DFT results

formula & symmetry & system & theory & mean isomer shift against InSb [mm/s] \\
\hline
SrRhSb$_2$ & Cmcm & 121Sb Mössbauer spectrum & r2SCAN+rVV10 & 0.27 \\